- tetragonal CoSiY [P4/nmm]: DFT-PBEsol average DOS within approximately ±0.2 eV of the Fermi level 0.953 states/eV per atom, degree of spin polarisation around E_F 8.45 %, G_VRH 54.29 GPa, Young's modulus E in the Hill approximation 138.2 GPa, single-crystal elastic constant C11 190.2 GPa, single-crystal elastic constant C12 52.22 GPa